First-principles data

a 180° domain wall on the (100) plane of Pca2_1 Hf0.5Zr0.5O2 (with the tetragonal pattern kept and the polar layers shifted by half a cell, cations ordered in planes that alternate along c) was studied in HSE06 on r2SCAN+rVV10 geometries (remark: not checked against measurements; no true barrier, as the top lies below an end in this method), where its E_m of the whole wall for one step, with O retained in its cation tetrahedron equals -5.9 mJ/m².
Within LDA on r2SCAN+rVV10 geometries, the (110) boundary between ferroelectric domains with polarizations 180° apart in tetragonal BaTiO3 (equibiaxial strain of -3% transverse to the polar axis) (remark: not checked against measurements; may not be converged with the cell's length) is found to have an areal energy barrier for rigid domain-wall motion by one step of 128.5 mJ/m².